DFT results

formula  symmetry  method  result
InSbS2  R-3m  r2SCAN+rVV10  states at the Fermi level per eV per atom of its element (In 5s) 0.014; states at the Fermi level per eV per atom of its element (In 5p) 0.009; states at the Fermi level per eV per atom of its element (Sb 5s) 0.022; states at the Fermi level per eV per atom of its element (Sb 5p) 0.48; states at the Fermi level per eV per atom of its element (S 3p) 0.023
ZrTi3Zn  P-1  r2SCAN meta-GGA  states at the Fermi level per eV per atom of its element (Zr 4d) 1.13; states at the Fermi level per eV per atom of its element (Ti 3d) 1.11; states at the Fermi level per eV per atom of its element (Zn 3d) 0.024
La3CoGa3Si2  P-62m  r2SCAN meta-GGA  states at the Fermi level per eV per atom of its element (La 5d) 0.44; states at the Fermi level per eV per atom of its element (La 4f) 0.038; states at the Fermi level per eV per atom of its element (Co 3d) 0.42; states at the Fermi level per eV per atom of its element (Ga 4s) 0.014; states at the Fermi level per eV per atom of its element (Ga 4p) 0.12; states at the Fermi level per eV per atom of its element (Si 3p) 0.084
Ba3Cu3Ga8  Immm  r2SCAN meta-GGA  states at the Fermi level per eV per atom of its element (Ba 5d) 0.37; states at the Fermi level per eV per atom of its element (Cu 3d) 0.056; states at the Fermi level per eV per atom of its element (Ga 4s) 0.033; states at the Fermi level per eV per atom of its element (Ga 4p) 0.22
Th2CH2  P-3m1  r2SCAN meta-GGA  states at the Fermi level per eV per atom of its element (Th 6d) 0.33; states at the Fermi level per eV per atom of its element (Th 5f) 0.16; states at the Fermi level per eV per atom of its element (C 2p) 0.078; states at the Fermi level per eV per atom of its element (H 1s) 0.004
La3Co3Zn  Cmcm  r2SCAN meta-GGA  states at the Fermi level per eV per atom of its element (La 5d) 0.69; states at the Fermi level per eV per atom of its element (La 4f) 0.089; states at the Fermi level per eV per atom of its element (Co 3d) 0.48; states at the Fermi level per eV per atom of its element (Zn 3d) 0.011
Mg2Ir5SnSi2  P4/mbm  r2SCAN meta-GGA  states at the Fermi level per eV per atom of its element (Ir 5d) 0.26; states at the Fermi level per eV per atom of its element (Sn 5s) 0.039; states at the Fermi level per eV per atom of its element (Sn 5p) 0.23; states at the Fermi level per eV per atom of its element (Si 3p) 0.11
Ba3Ag2In3  Cmcm  r2SCAN meta-GGA  states at the Fermi level per eV per atom of its element (Ba 5d) 0.73; states at the Fermi level per eV per atom of its element (Ag 4d) 0.067; states at the Fermi level per eV per atom of its element (In 5s) 0.049; states at the Fermi level per eV per atom of its element (In 5p) 1.20
CoRh9Ir2  P4/mmm  r2SCAN meta-GGA  states at the Fermi level per eV per atom of its element (Co 3d) 0.71; states at the Fermi level per eV per atom of its element (Rh 4d) 0.93; states at the Fermi level per eV per atom of its element (Ir 5d) 1.06
Ca2PtZn3Ge4  P-4m2  r2SCAN meta-GGA  states at the Fermi level per eV per atom of its element (Ca 3d) 0.27; states at the Fermi level per eV per atom of its element (Pt 5d) 0.44; states at the Fermi level per eV per atom of its element (Zn 3d) 0.016; states at the Fermi level per eV per atom of its element (Ge 4s) 0.051; states at the Fermi level per eV per atom of its element (Ge 4p) 0.44
Sr3AlTi2O9  P-3m1  r2SCAN meta-GGA  states at the Fermi level per eV per atom of its element (Sr 4d) 0.027; states at the Fermi level per eV per atom of its element (Al 3p) 0.004; states at the Fermi level per eV per atom of its element (Ti 3d) 0.005; states at the Fermi level per eV per atom of its element (O 2p) 0.46
YPd2Zn9  I41/amd  r2SCAN meta-GGA  states at the Fermi level per eV per atom of its element (Y 4d) 1.27; states at the Fermi level per eV per atom of its element (Pd 4d) 0.22; states at the Fermi level per eV per atom of its element (Zn 3d) 0.009
Sr3Ca4Au4  Immm  r2SCAN meta-GGA  states at the Fermi level per eV per atom of its element (Sr 4d) 0.78; states at the Fermi level per eV per atom of its element (Ca 3d) 0.56; states at the Fermi level per eV per atom of its element (Au 5d) 0.037
HfMoN2  Pnma  r2SCAN meta-GGA  states at the Fermi level per eV per atom of its element (Hf 5d) 0.22; states at the Fermi level per eV per atom of its element (Mo 4d) 0.53; states at the Fermi level per eV per atom of its element (N 2p) 0.089
VPt6In  P4/mmm  r2SCAN meta-GGA  states at the Fermi level per eV per atom of its element (V 3d) 0.91; states at the Fermi level per eV per atom of its element (Pt 5d) 0.64; states at the Fermi level per eV per atom of its element (In 5s) 0.025; states at the Fermi level per eV per atom of its element (In 5p) 0.099
GdCr2Si2  I4/mmm  r2SCAN meta-GGA  states at the Fermi level per eV per atom of its element (Gd 5d) 0.49; states at the Fermi level per eV per atom of its element (Gd 4f) 0.036; states at the Fermi level per eV per atom of its element (Cr 3d) 0.56; states at the Fermi level per eV per atom of its element (Si 3p) 0.21
Sc4Ni2InGe4  C2/m  r2SCAN meta-GGA  states at the Fermi level per eV per atom of its element (Sc 3d) 0.36; states at the Fermi level per eV per atom of its element (Ni 3d) 0.36; states at the Fermi level per eV per atom of its element (In 5s) 0.009; states at the Fermi level per eV per atom of its element (In 5p) 0.098; states at the Fermi level per eV per atom of its element (Ge 4s) 0.006; states at the Fermi level per eV per atom of its element (Ge 4p) 0.14
LaYPd5Ge2  P4/mmm  r2SCAN meta-GGA  states at the Fermi level per eV per atom of its element (La 5d) 0.23; states at the Fermi level per eV per atom of its element (La 4f) 0.034; states at the Fermi level per eV per atom of its element (Y 4d) 0.70; states at the Fermi level per eV per atom of its element (Pd 4d) 0.19; states at the Fermi level per eV per atom of its element (Ge 4s) 0.022; states at the Fermi level per eV per atom of its element (Ge 4p) 0.41
SrZn2AlGe  Imm2  r2SCAN meta-GGA  states at the Fermi level per eV per atom of its element (Sr 4d) 0.34; states at the Fermi level per eV per atom of its element (Zn 3d) 0.009; states at the Fermi level per eV per atom of its element (Al 3p) 0.22; states at the Fermi level per eV per atom of its element (Ge 4s) 0.014; states at the Fermi level per eV per atom of its element (Ge 4p) 0.18
ScNiRhPt  Pmmm  r2SCAN meta-GGA  states at the Fermi level per eV per atom of its element (Sc 3d) 0.39; states at the Fermi level per eV per atom of its element (Ni 3d) 0.69; states at the Fermi level per eV per atom of its element (Rh 4d) 0.62; states at the Fermi level per eV per atom of its element (Pt 5d) 0.27
YMg3  Pm-3m  r2SCAN meta-GGA  states at the Fermi level per eV per atom of its element (Y 4d) 2.56
SrLaSn6  P4/mmm  r2SCAN meta-GGA  states at the Fermi level per eV per atom of its element (Sr 4d) 0.24; states at the Fermi level per eV per atom of its element (La 5d) 0.45; states at the Fermi level per eV per atom of its element (La 4f) 0.20; states at the Fermi level per eV per atom of its element (Sn 5s) 0.069; states at the Fermi level per eV per atom of its element (Sn 5p) 0.41
BaMg3Zn  P63/mmc  r2SCAN meta-GGA  states at the Fermi level per eV per atom of its element (Ba 5d) 1.66; states at the Fermi level per eV per atom of its element (Zn 3d) 0.005
CeBePuN3  P21/m  r2SCAN meta-GGA  states at the Fermi level per eV per atom of its element (Ce 5d) 0.12; states at the Fermi level per eV per atom of its element (Ce 4f) 3.10; states at the Fermi level per eV per atom of its element (Pu 6d) 0.15; states at the Fermi level per eV per atom of its element (Pu 5f) 1.07; states at the Fermi level per eV per atom of its element (N 2p) 0.047